Calculated properties

## Mg3NiO4 (Pm-3m, no. 221)
r2SCAN+U+rVV10 results
calculated density: 4.41 g cm⁻³
signed distance to the hull of all other phases (positive above): -5 meV/atom